Relaxed structures from a DFT study of a Si dangling bond (backed by two Si and one Ge, a centre of the Pb family) near the interface of SiO2 on Si0.5Ge0.5(001) strained to Si

They can include metastable forms and reference structures, such as a clean host or a free molecule. Learned potentials proposed many of the starting structures, and made any amorphous part.

A reaction's end (ClGe44H6O69Si89, net moment 1 μB), relaxed in r2SCAN:
209
Lattice="10.8886 0 0 0 10.8886 0 0.5626 0.159 30.5215" pbc="T T T"
O 2.866 8.147 0.135
O 8.383 2.657 0.252
Si 4.382 4.136 0.635
Si 1.691 7.076 0.588
Si 3.937 9.309 0.625
Si 1.316 1.227 0.705
Si 9.138 9.09 0.748
Si 7.283 1.533 0.759
Si 9.449 3.773 0.841
Si 7.501 7.338 0.762
Si 2.795 5.386 1.874
Ge 5.623 8.22 1.942
Ge 5.72 2.791 2.042
Si 8.315 5.485 1.996
Ge 0.141 8.222 1.964
Si 2.813 10.867 2
Si 8.281 10.812 2.113
Ge 0.112 2.626 2.174
Ge 4.21 6.753 3.305
Ge 4.223 1.378 3.356
Si 1.536 4.073 3.4
Ge 9.718 6.78 3.427
Si 1.495 9.543 3.429
Si 7.024 4.148 3.469
Si 6.885 9.543 3.482
Ge 9.627 1.254 3.554
Si 2.885 8.166 4.74
Si 2.897 2.756 4.788
Ge 5.564 5.425 4.83
Si 8.315 8.184 4.792
Si 8.329 2.755 4.85
Ge 0.178 5.389 4.853
Ge 0.154 10.801 4.928
Ge 5.541 10.891 4.867
Ge 1.561 1.373 6.223
Ge 6.974 1.386 6.245
Si 4.205 4.075 6.236
Ge 1.579 6.809 6.214
Ge 6.986 6.815 6.22
Si 4.169 9.5 6.212
Si 9.673 4.057 6.255
Si 9.622 9.476 6.271
Si 2.882 5.416 7.641
Si 8.315 5.4 7.616
Ge 0.162 8.163 7.641
Ge 5.593 8.208 7.63
Si 2.859 10.844 7.62
Si 8.303 10.859 7.642
Ge 0.174 2.737 7.662
Ge 5.599 2.767 7.655
Ge 4.2 1.346 9.011
Ge 9.665 6.757 9.029
Si 1.533 9.521 9.039
Ge 9.652 1.342 9.062
Si 1.562 4.075 9.053
Si 7.002 4.088 9.056
Ge 4.222 6.803 9.055
Si 6.966 9.542 9.052
Si 2.907 2.735 10.439
Si 2.874 8.203 10.448
Si 8.322 8.165 10.393
Ge 5.574 10.887 10.449
Si 8.325 2.75 10.469
Ge 5.624 5.416 10.466
Ge 11.051 5.378 10.455
Ge 11.057 10.843 10.465
Ge 1.566 6.771 11.845
Si 9.64 9.475 11.799
Ge 1.583 1.358 11.857
Ge 6.943 1.396 11.876
Si 4.246 4.061 11.852
Si 9.681 4.062 11.885
Ge 7.025 6.813 11.866
Si 4.187 9.568 11.854
Si 2.936 5.393 13.244
Ge 10.995 8.119 13.208
Ge 5.602 8.242 13.197
Si 8.278 10.802 13.152
Ge 11.094 2.732 13.27
Si 8.361 5.414 13.286
Si 2.888 10.888 13.325
Ge 5.584 2.795 13.366
Ge 9.643 1.244 14.512
Ge 4.285 6.835 14.614
Si 1.49 9.443 14.565
Si 6.969 9.535 14.628
Si 1.618 4.076 14.666
Si 7.036 4.148 14.742
Ge 9.673 6.777 14.75
Ge 4.192 1.404 14.82
Si 10.963 10.709 15.881
Si 8.403 2.664 15.96
Si 2.84 8.163 15.974
Ge 11.162 5.402 16.1
Ge 5.831 5.71 16.124
Si 8.284 8.222 16.062
Ge 5.69 10.904 16.116
Si 3.035 2.985 16.243
O 1.1 0.833 16.66
Si 10.108 3.613 17.235
Si 4.131 9.56 17.253
Si 7.346 1.169 17.411
Si 4.244 4.607 17.365
Si 1.852 6.597 17.427
Si 9.443 9.738 17.352
O 2.312 2.639 17.737
Si 0.812 1.993 17.755
Ge 7.004 7.156 17.778
O 3.083 5.635 17.934
O 8.434 10.926 17.909
O 5.04 3.982 18.641
H 9.667 4.004 18.587
O 6.812 1.994 18.718
O 9.992 8.936 18.676
O 1.133 7.215 18.758
Si 5.415 8.565 18.874
O 11.188 1.254 19.106
Si 6.336 3.388 19.39
O 7.573 4.443 19.459
O 9.635 6.395 19.511
Si 10.643 7.677 19.467
Si 8.05 5.998 19.67
O 5.983 9.869 19.738
Cl 2.556 9.806 19.793
O 4.849 7.528 20.028
H 3.062 10.88 20.315
Si 10.818 1.341 20.675
O 5.823 3.078 20.879
O 9.217 1.282 20.983
O 11 8.213 20.953
O 4.567 0.784 21.249
O 0.577 2.716 21.19
Si 5.628 10.432 21.219
O 7.766 6.309 21.254
O 0.538 10.922 21.419
O 3.2 2.962 21.49
Si 4.607 7.681 21.627
Si 4.666 2.35 21.725
O 6.951 0.15 21.888
O 1.598 5.028 21.885
Si 10.815 9.501 21.918
O 3.077 7.29 21.969
Si 8.525 0.325 22.109
Si 1.741 3.408 22.062
O 4.969 9.21 22.057
O 9.214 9.745 22.073
O 5.543 6.686 22.482
Si 7.029 6.094 22.686
Si 2.352 6.12 22.81
O 6.968 4.53 23.131
O 5.156 2.526 23.26
O 0.635 9.208 23.328
O 8.755 0.978 23.561
O 1.489 2.892 23.567
O 3.472 5.266 23.61
O 1.371 6.758 23.911
O 7.735 6.929 23.883
Si 6.175 3.483 24.093
H 1.957 3.288 24.311
Si 0.645 8.081 24.478
O 7.17 2.535 24.94
O 10.038 7.673 24.851
Si 8.087 1.204 25.008
Si 3.91 5.121 25.149
O 5.323 4.35 25.163
Si 8.576 7.178 25.242
O 7.202 10.782 25.415
O 2.732 4.207 25.801
O 4.04 6.569 25.837
O 1.38 8.655 25.779
O 9.306 1.449 26.039
O 8.68 5.773 26.056
O 7.942 8.34 26.186
O 5.43 8.832 26.205
Si 6.881 9.544 26.42
H 2.851 10.616 26.399
O 0.763 2.676 26.672
Si 4.548 7.661 26.92
Si 2.16 9.447 26.951
Si 2.042 3.56 27.113
Si 10.16 2.226 27.163
O 9.369 3.598 27.53
Si 8.972 5.173 27.531
O 3.256 8.396 27.566
O 3.144 2.623 27.829
O 5.305 4.166 27.924
O 6.92 10.172 27.919
O 5.434 6.846 28.015
O 1.641 4.775 28.088
O 1.105 9.948 28.074
O 10.198 6.029 28.195
O 5.402 1.46 28.252
O 10.357 1.17 28.382
O 7.619 5.346 28.392
Si 4.589 2.831 28.52
Si 6.028 5.459 28.612
Si 6.171 0.234 28.995
Si 0.597 5.532 29.058
Si 11.023 10.752 29.087
O 9.912 9.729 29.688
O 1.416 6.725 29.78
O 5.106 10.215 29.817
H 7.761 7.274 29.852
O 7.262 0.912 29.97
O 4.433 3.13 30.106
O 10.926 4.466 30.123
H 2.443 2.268 30.208
O 5.731 5.4 30.211
O 0.942 0.317 30.407

A reaction's end (ClGe44H6O69Si89, net moment 1 μB), relaxed in r2SCAN:
209
Lattice="10.8886 0 0 0 10.8886 0 0.5626 0.159 30.5215" pbc="T T T"
O 2.866 8.146 0.136
O 8.38 2.657 0.253
Si 4.386 4.138 0.631
Si 1.69 7.075 0.587
Si 3.936 9.309 0.627
Si 1.316 1.224 0.704
Si 9.137 9.092 0.744
Si 7.281 1.534 0.76
Si 9.449 3.773 0.838
Si 7.502 7.337 0.76
Si 2.797 5.387 1.873
Ge 5.623 8.219 1.941
Ge 5.719 2.791 2.043
Si 8.315 5.484 1.995
Ge 0.139 8.223 1.962
Si 2.811 10.865 2.002
Si 8.281 10.812 2.113
Ge 0.113 2.626 2.171
Ge 4.21 6.754 3.306
Ge 4.222 1.376 3.355
Si 1.538 4.072 3.397
Ge 9.719 6.779 3.426
Si 1.494 9.54 3.431
Si 7.023 4.147 3.47
Si 6.886 9.541 3.481
Ge 9.628 1.254 3.552
Si 2.884 8.166 4.744
Si 2.897 2.754 4.787
Ge 5.563 5.424 4.83
Si 8.315 8.181 4.791
Si 8.33 2.753 4.851
Ge 0.178 5.386 4.851
Ge 0.152 10.8 4.928
Ge 5.541 10.888 4.866
Ge 1.56 1.372 6.223
Ge 6.974 1.381 6.244
Si 4.205 4.072 6.235
Ge 1.579 6.803 6.214
Ge 6.986 6.813 6.22
Si 4.169 9.501 6.216
Si 9.674 4.056 6.255
Si 9.622 9.472 6.27
Si 2.881 5.409 7.642
Si 8.315 5.399 7.617
Ge 0.162 8.158 7.639
Ge 5.591 8.203 7.632
Si 2.86 10.848 7.624
Si 8.302 10.854 7.641
Ge 0.174 2.735 7.664
Ge 5.599 2.762 7.653
Ge 4.196 1.355 9.02
Ge 9.663 6.756 9.031
Si 1.538 9.513 9.034
Ge 9.652 1.335 9.06
Si 1.561 4.071 9.058
Si 7.002 4.082 9.053
Ge 4.223 6.792 9.057
Si 6.963 9.538 9.053
Si 2.875 8.194 10.448
Si 8.315 8.16 10.396
Ge 5.568 10.884 10.447
Si 2.905 2.744 10.457
Si 8.325 2.743 10.465
Ge 5.623 5.401 10.468
Ge 11.05 5.376 10.457
Ge 11.061 10.833 10.456
Ge 1.563 6.769 11.85
Si 9.642 9.471 11.791
Ge 1.584 1.34 11.854
Ge 6.933 1.396 11.871
Si 4.241 4.074 11.883
Si 9.68 4.053 11.88
Ge 7.02 6.797 11.866
Si 4.189 9.559 11.853
Si 8.284 10.809 13.134
Ge 10.982 8.108 13.208
Ge 5.604 8.234 13.196
Ge 11.095 2.718 13.255
Si 2.94 5.429 13.279
Si 8.355 5.397 13.283
Si 2.882 10.863 13.326
Ge 5.577 2.776 13.382
Ge 9.629 1.249 14.505
Si 1.632 4.046 14.643
Si 1.466 9.436 14.57
Si 7.011 9.502 14.609
Si 7.025 4.144 14.749
Ge 9.675 6.75 14.746
Ge 4.275 6.896 14.672
Ge 4.199 1.348 14.837
Si 10.946 10.717 15.869
Si 8.389 2.655 15.961
Si 2.786 8.201 16.04
Ge 11.161 5.355 16.062
Ge 5.819 5.712 16.127
Si 8.307 8.204 16.066
Ge 5.768 10.873 16.086
Si 3.036 2.954 16.23
O 1.088 0.856 16.623
Si 10.094 3.609 17.233
Si 4.243 4.576 17.35
H 3.664 0.181 17.39
Si 7.366 1.149 17.438
Si 1.821 6.536 17.409
Si 9.465 9.724 17.363
Si 0.798 1.996 17.741
O 2.296 2.647 17.721
Si 3.69 9.613 17.669
Ge 6.958 7.19 17.76
O 3.081 5.607 17.9
O 8.454 10.907 17.929
O 5.022 3.932 18.623
H 9.655 4.028 18.576
O 6.832 1.988 18.731
O 10.024 8.908 18.668
O 1.065 7.045 18.751
Si 5.41 8.62 18.879
O 11.152 1.251 19.071
Cl 2.406 9.733 19.336
Si 6.33 3.384 19.387
O 7.541 4.469 19.413
O 9.567 6.396 19.5
Si 10.634 7.627 19.463
Si 7.989 6.023 19.662
O 5.994 9.906 19.741
O 4.858 7.555 20.019
Si 10.861 1.282 20.658
O 5.848 3.109 20.888
O 11.012 8.146 20.949
O 9.266 1.226 21.007
O 0.628 2.647 21.187
O 7.711 6.324 21.244
Si 5.617 10.451 21.231
O 4.608 0.818 21.269
O 0.608 10.829 21.315
O 3.237 3.011 21.489
Si 4.577 7.696 21.617
Si 4.687 2.368 21.73
O 1.57 4.998 21.909
O 3.051 7.268 21.939
Si 10.863 9.453 21.894
O 6.982 10.965 21.906
O 4.914 9.229 22.036
Si 8.552 0.278 22.127
Si 1.763 3.379 22.064
O 9.271 9.713 22.1
O 5.516 6.719 22.494
Si 6.999 6.122 22.69
Si 2.341 6.102 22.804
O 6.96 4.561 23.141
O 5.17 2.546 23.269
O 0.703 9.189 23.301
O 8.763 0.952 23.574
O 1.527 2.845 23.567
O 3.478 5.266 23.605
O 1.376 6.741 23.923
O 7.719 6.959 23.878
Si 6.183 3.503 24.101
H 1.983 3.257 24.309
Si 0.658 8.078 24.466
O 10.034 7.704 24.806
O 7.192 2.557 24.934
Si 8.087 1.21 25.01
Si 3.91 5.127 25.145
O 5.327 4.364 25.175
Si 8.58 7.204 25.225
O 7.183 10.803 25.427
O 2.733 4.21 25.798
O 4.03 6.576 25.835
O 1.367 8.649 25.783
O 9.303 1.447 26.049
O 8.7 5.799 26.041
O 7.953 8.362 26.179
O 5.433 8.831 26.207
Si 6.879 9.553 26.421
H 2.838 10.619 26.386
O 0.762 2.678 26.669
Si 4.542 7.666 26.918
Si 2.151 9.451 26.945
Si 2.04 3.564 27.108
Si 10.159 2.234 27.162
O 9.371 3.613 27.518
Si 8.975 5.19 27.515
O 3.253 8.408 27.564
O 3.14 2.627 27.83
O 5.307 4.165 27.925
O 6.917 10.17 27.926
O 5.418 6.846 28.019
O 1.636 4.779 28.083
O 1.1 9.957 28.07
O 10.196 6.04 28.196
O 5.397 1.46 28.254
O 10.357 1.186 28.39
O 7.615 5.362 28.368
Si 4.585 2.832 28.519
Si 6.027 5.462 28.606
Si 6.168 0.235 28.997
Si 0.594 5.536 29.054
Si 11.02 10.76 29.085
O 9.908 9.736 29.686
O 1.416 6.724 29.781
O 5.102 10.219 29.821
H 7.762 7.269 29.851
O 7.258 0.914 29.972
O 4.429 3.133 30.107
O 10.922 4.468 30.12
H 2.446 2.261 30.205
O 5.743 5.397 30.209
O 0.939 0.315 30.41

A reaction's end (ClGe44H6O69Si89, net moment 1 μB), relaxed in r2SCAN:
209
Lattice="10.8886 0 0 0 10.8886 0 0.5626 0.159 30.5215" pbc="T T T"
O 2.871 8.148 0.14
O 8.385 2.659 0.251
Si 4.403 4.135 0.631
Si 1.701 7.073 0.592
Si 3.939 9.312 0.631
Si 1.321 1.226 0.707
Si 9.144 9.091 0.74
Si 7.288 1.534 0.762
Si 9.457 3.769 0.841
Si 7.506 7.337 0.753
Si 2.807 5.383 1.869
Ge 5.628 8.218 1.937
Ge 5.726 2.788 2.047
Si 8.318 5.484 1.99
Ge 0.143 8.221 1.96
Si 2.813 10.866 2.006
Si 8.285 10.809 2.111
Ge 0.111 2.619 2.177
Ge 4.212 6.753 3.303
Ge 4.223 1.376 3.356
Si 1.539 4.071 3.392
Ge 9.718 6.78 3.422
Si 1.493 9.54 3.43
Si 7.027 4.149 3.469
Si 6.886 9.541 3.477
Ge 9.624 1.25 3.557
Si 2.882 8.163 4.738
Si 2.894 2.755 4.784
Ge 0.176 5.385 4.845
Ge 5.563 5.424 4.827
Si 8.312 8.181 4.787
Si 8.326 2.752 4.851
Ge 0.15 10.797 4.928
Ge 5.539 10.885 4.863
Ge 1.556 1.374 6.218
Ge 6.968 1.381 6.242
Si 4.199 4.073 6.23
Ge 1.574 6.803 6.209
Ge 6.981 6.815 6.216
Si 4.164 9.497 6.21
Si 9.67 4.056 6.25
Si 9.616 9.473 6.268
Ge 5.588 2.761 7.648
Si 2.873 5.409 7.636
Si 8.306 5.398 7.612
Ge 0.154 8.158 7.635
Ge 5.584 8.2 7.628
Si 2.85 10.844 7.614
Si 8.295 10.854 7.639
Ge 0.167 2.736 7.658
Ge 4.185 1.347 9.009
Si 6.988 4.084 9.045
Ge 9.657 6.754 9.025
Si 1.523 9.521 9.028
Si 6.954 9.537 9.048
Ge 9.643 1.341 9.054
Si 1.551 4.071 9.052
Ge 4.21 6.792 9.051
Si 2.889 2.731 10.444
Si 2.86 8.199 10.433
Si 8.306 8.157 10.39
Ge 5.558 10.884 10.44
Si 8.31 2.748 10.455
Ge 5.603 5.397 10.465
Ge 11.04 5.377 10.454
Ge 11.043 10.838 10.456
Ge 1.552 6.781 11.838
Si 9.622 9.473 11.789
Si 4.173 9.557 11.839
Ge 1.569 1.343 11.858
Ge 6.925 1.396 11.859
Si 4.224 4.048 11.867
Si 9.663 4.056 11.871
Ge 7.011 6.794 11.854
Si 8.24 10.794 13.138
Si 2.92 5.411 13.245
Ge 10.97 8.123 13.204
Ge 5.593 8.243 13.187
Ge 11.061 2.716 13.256
Si 8.34 5.401 13.283
Si 2.876 10.861 13.321
Ge 5.563 2.762 13.376
Ge 9.6 1.229 14.496
Si 1.559 4.103 14.623
Ge 4.291 6.841 14.62
Si 1.466 9.439 14.572
Si 6.93 9.551 14.608
Si 7.012 4.127 14.733
Ge 9.626 6.8 14.736
Ge 4.136 1.393 14.82
Si 10.943 10.728 15.869
Si 8.336 2.615 15.951
Si 2.794 8.12 15.964
Ge 11.1 5.394 16.078
Ge 5.839 5.701 16.119
Si 8.249 8.272 16.06
Si 2.975 3.029 16.186
O 1.055 0.928 16.573
Ge 5.185 0.417 16.799
Si 10.018 3.627 17.205
Si 4.262 4.571 17.342
Si 1.84 6.525 17.402
Si 9.458 9.738 17.363
Si 7.343 1.167 17.518
Si 3.902 9.427 17.514
Si 0.751 2.051 17.706
O 2.228 2.738 17.677
H 4.451 1.388 17.782
Ge 7.019 7.15 17.77
O 3.101 5.603 17.912
O 8.423 10.894 17.928
H 9.573 4.04 18.546
O 5.098 3.922 18.58
O 1.13 7.129 18.731
O 10.024 8.914 18.663
O 7.01 2.045 18.857
Si 5.424 8.47 18.927
Cl 2.523 10.132 18.91
O 11.124 1.293 19.04
Si 6.376 3.418 19.43
O 7.568 4.515 19.511
Si 10.685 7.66 19.459
O 9.639 6.412 19.552
Si 8.053 6.056 19.706
O 5.952 9.821 19.735
O 4.887 7.448 20.1
Si 10.879 1.297 20.633
O 5.815 3.159 20.904
O 11.109 8.186 20.926
O 9.296 1.217 21.013
O 0.633 2.663 21.172
Si 5.635 10.412 21.221
O 4.664 0.809 21.273
O 7.738 6.4 21.275
O 0.677 10.847 21.254
O 3.232 2.962 21.54
Si 4.702 2.357 21.749
Si 4.602 7.665 21.686
O 1.591 4.997 21.901
Si 10.946 9.483 21.877
O 7.03 10.89 21.859
O 3.067 7.271 21.992
Si 8.585 0.256 22.12
Si 1.758 3.376 22.075
O 4.922 9.214 22.054
O 9.355 9.719 22.105
O 5.542 6.712 22.584
Si 7.043 6.138 22.722
Si 2.337 6.094 22.824
O 7.015 4.566 23.147
O 5.211 2.541 23.28
O 0.785 9.213 23.286
O 8.747 0.942 23.567
O 1.474 2.866 23.579
O 3.466 5.252 23.624
O 1.349 6.734 23.923
O 7.774 6.972 23.9
Si 6.22 3.511 24.103
H 1.956 3.25 24.319
Si 0.696 8.109 24.459
O 10.062 7.796 24.824
O 7.218 2.565 24.95
Si 8.098 1.207 25.012
O 5.359 4.383 25.165
Si 3.929 5.121 25.156
Si 8.629 7.235 25.244
O 7.193 10.805 25.441
O 2.769 4.189 25.815
O 4.035 6.572 25.846
O 1.439 8.666 25.762
O 9.326 1.44 26.038
O 8.774 5.823 26.041
O 7.971 8.365 26.208
O 5.449 8.824 26.206
Si 6.89 9.552 26.432
H 2.878 10.639 26.422
O 0.782 2.668 26.664
Si 4.556 7.664 26.923
Si 2.185 9.461 26.952
Si 2.056 3.553 27.117
Si 10.176 2.23 27.154
O 9.395 3.613 27.507
Si 9.001 5.191 27.514
O 3.276 8.413 27.578
O 3.143 2.614 27.851
O 5.306 4.163 27.922
O 6.921 10.165 27.938
O 5.433 6.843 28.023
O 1.643 4.773 28.082
O 1.104 9.95 28.058
O 5.411 1.46 28.25
O 10.206 6.037 28.226
O 7.625 5.353 28.34
O 10.368 1.184 28.384
Si 4.596 2.827 28.523
Si 6.04 5.454 28.599
Si 6.173 0.236 29.002
Si 0.611 5.526 29.065
Si 11.033 10.758 29.078
O 9.92 9.738 29.684
O 1.435 6.717 29.784
H 7.765 7.269 29.844
O 5.101 10.228 29.827
O 7.263 0.915 29.975
O 4.449 3.125 30.111
O 10.948 4.455 30.133
H 2.454 2.281 30.226
O 5.767 5.386 30.204
O 0.963 0.316 30.395

A reaction's end (ClGe44H6O69Si89, net moment 1 μB), relaxed in r2SCAN:
209
Lattice="10.8886 0 0 0 10.8886 0 0.5626 0.159 30.5215" pbc="T T T"
O 2.868 8.147 0.135
O 8.385 2.658 0.254
Si 4.389 4.139 0.638
Si 1.692 7.076 0.588
Si 3.936 9.31 0.629
Si 1.317 1.228 0.707
Si 9.138 9.092 0.746
Si 7.285 1.536 0.763
Si 9.452 3.775 0.839
Si 7.503 7.338 0.76
Si 2.799 5.388 1.874
Ge 5.626 8.22 1.941
Ge 5.723 2.792 2.046
Si 8.318 5.486 1.995
Ge 0.141 8.224 1.962
Si 2.813 10.866 2.002
Si 8.284 10.812 2.114
Ge 0.117 2.631 2.174
Ge 4.214 6.753 3.304
Ge 4.226 1.376 3.355
Si 1.542 4.075 3.4
Ge 9.722 6.78 3.426
Si 1.497 9.54 3.43
Si 7.029 4.148 3.47
Si 6.889 9.543 3.481
Ge 9.633 1.254 3.551
Si 2.888 8.164 4.739
Si 2.901 2.755 4.788
Si 8.335 2.753 4.848
Ge 5.568 5.425 4.829
Si 8.318 8.182 4.791
Ge 0.182 5.389 4.851
Ge 0.157 10.8 4.927
Ge 5.545 10.889 4.865
Ge 1.566 1.37 6.222
Ge 6.98 1.383 6.243
Si 4.21 4.072 6.235
Ge 1.585 6.805 6.213
Ge 6.99 6.812 6.219
Si 4.174 9.496 6.21
Si 9.679 4.054 6.252
Si 9.626 9.473 6.269
Si 2.888 5.412 7.639
Si 8.32 5.396 7.613
Ge 0.167 8.159 7.638
Ge 5.597 8.204 7.628
Si 2.864 10.839 7.617
Si 8.308 10.856 7.64
Ge 0.178 2.734 7.66
Ge 5.605 2.763 7.653
Ge 4.206 1.338 9.007
Ge 9.671 6.751 9.026
Si 1.54 9.515 9.036
Si 6.972 9.536 9.05
Ge 9.657 1.337 9.06
Si 1.568 4.069 9.051
Si 7.008 4.084 9.054
Ge 4.228 6.797 9.053
Si 2.912 2.724 10.432
Si 2.88 8.197 10.446
Si 8.326 8.158 10.389
Ge 5.581 10.881 10.448
Si 8.331 2.744 10.467
Ge 5.631 5.41 10.463
Ge 11.056 5.372 10.452
Ge 11.063 10.836 10.461
Si 4.253 4.047 11.842
Ge 1.57 6.765 11.841
Si 9.645 9.468 11.793
Ge 1.59 1.348 11.854
Ge 6.949 1.39 11.875
Si 9.688 4.054 11.882
Ge 7.032 6.806 11.864
Si 4.195 9.56 11.851
Si 8.287 10.795 13.149
Si 2.942 5.378 13.228
Ge 10.997 8.113 13.204
Ge 5.609 8.235 13.197
Ge 11.1 2.721 13.265
Si 8.367 5.406 13.283
Si 2.896 10.878 13.322
Ge 5.588 2.787 13.364
Ge 9.651 1.234 14.512
Ge 4.292 6.811 14.597
Si 1.494 9.435 14.56
Si 6.979 9.53 14.628
Si 1.628 4.063 14.654
Si 7.043 4.14 14.74
Ge 9.678 6.771 14.748
Ge 4.198 1.394 14.819
Si 2.839 8.13 15.949
Si 10.973 10.7 15.883
Si 8.406 2.653 15.959
Ge 11.173 5.391 16.084
Ge 5.84 5.704 16.12
Si 8.289 8.215 16.067
Ge 5.706 10.904 16.116
Si 3.042 2.978 16.238
O 1.104 0.825 16.668
Si 10.111 3.612 17.224
Si 4.167 9.505 17.194
Si 7.359 1.163 17.425
Si 4.26 4.592 17.36
Si 1.863 6.574 17.419
Si 9.454 9.728 17.354
Si 0.814 1.995 17.749
O 2.31 2.646 17.729
Ge 7 7.157 17.783
O 3.097 5.62 17.927
O 8.447 10.916 17.916
O 5.058 3.967 18.633
H 9.674 4.013 18.574
O 6.839 1.991 18.735
O 1.129 7.164 18.748
O 10.014 8.931 18.678
Si 5.404 8.566 18.88
O 11.171 1.275 19.107
Si 6.349 3.386 19.4
O 7.585 4.446 19.465
O 9.634 6.398 19.521
Si 10.661 7.663 19.458
Cl 2.652 10.016 19.575
Si 8.05 6.003 19.673
O 5.958 9.874 19.736
O 4.82 7.529 20.022
H 1.899 10.475 20.558
Si 10.816 1.342 20.674
O 5.838 3.098 20.892
O 11.03 8.199 20.948
O 9.231 1.251 21.009
O 0.593 2.685 21.229
Si 5.59 10.439 21.218
O 4.59 0.814 21.308
O 7.757 6.33 21.253
O 0.568 10.875 21.363
O 3.219 3.003 21.501
Si 4.58 7.684 21.622
Si 4.679 2.37 21.742
O 1.571 5.016 21.923
Si 10.818 9.464 21.924
O 6.955 10.977 21.882
O 3.053 7.282 21.966
O 4.926 9.212 22.049
Si 8.512 0.298 22.124
Si 1.758 3.399 22.088
O 9.234 9.732 22.095
O 5.529 6.695 22.476
Si 7.02 6.119 22.685
Si 2.34 6.117 22.825
O 6.982 4.558 23.141
O 5.16 2.57 23.28
O 0.666 9.211 23.324
O 8.736 0.965 23.569
O 1.524 2.863 23.59
O 3.471 5.276 23.622
O 1.367 6.761 23.932
O 7.722 6.963 23.88
Si 6.187 3.516 24.106
H 2.001 3.256 24.329
Si 0.649 8.091 24.488
O 10.029 7.71 24.832
O 7.182 2.562 24.948
Si 8.078 1.216 25.017
O 5.342 4.392 25.176
Si 3.914 5.134 25.16
Si 8.571 7.204 25.235
O 7.182 10.805 25.431
O 2.748 4.201 25.808
O 1.373 8.67 25.791
O 4.019 6.583 25.851
O 9.307 1.452 26.039
O 8.691 5.797 26.045
O 7.94 8.361 26.186
O 5.425 8.838 26.214
Si 6.872 9.556 26.428
H 2.849 10.63 26.401
O 0.765 2.679 26.673
Si 4.539 7.672 26.931
Si 2.157 9.464 26.96
Si 2.043 3.562 27.116
Si 10.159 2.236 27.161
O 9.369 3.612 27.515
Si 8.972 5.188 27.519
O 3.251 8.414 27.578
O 3.138 2.624 27.842
O 5.299 4.17 27.928
O 6.917 10.175 27.93
O 5.423 6.851 28.024
O 1.638 4.784 28.081
O 1.103 9.969 28.079
O 10.196 6.039 28.194
O 5.401 1.465 28.256
O 10.349 1.185 28.386
O 7.614 5.357 28.372
Si 4.586 2.834 28.526
Si 6.026 5.463 28.611
Si 6.168 0.239 29.002
Si 0.595 5.537 29.055
Si 11.015 10.766 29.091
O 9.906 9.736 29.686
O 1.416 6.726 29.781
O 5.101 10.222 29.822
H 7.765 7.272 29.851
O 7.26 0.916 29.975
O 4.434 3.133 30.113
O 10.923 4.466 30.116
H 2.449 2.26 30.205
O 5.742 5.399 30.212
O 0.928 0.328 30.416
